Calculated properties

## SnWV (I4/mmm)
r²SCAN results
density of electronic states g(E) within roughly 0.4 eV on either side of the Fermi level: 0.769 states/eV per atom

## Ni₆ZrSi₄ (P-6m2), Ge(Si) defect (6-fold site), 25% Ge doping
LDA results
remark: doubtful: the average over energy may be far from the value at the Fermi level itself, and can even change the other way
density of electronic states g(E) within roughly 0.4 eV on either side of the Fermi level: 0.510 states/eV per atom